{"formula": "α-cristobalite SiO2(101) with 4.9 single silanols per nm²", "case": "band of the rock of CH3 bonded to N (mixed with the antisymmetric deformation of CH3 bonded to N; the highest in wavenumber of 3 such; 2 modes per cell) at the reacting site after the step O-Mo(NMe2)3* → O-MoH(NMe2)2* + MeN=CH2 (earlier: Mo(NMe2)4 binds at O-H and loses NMe2 as HNMe2), 1.6 nm² cell", "xc": "r2SCAN+rVV10", "remark": "such values missed their lab check in r2SCAN+rVV10; the product may have lower forms", "intensity-weighted band centre (harmonic) [cm⁻¹]": 1277}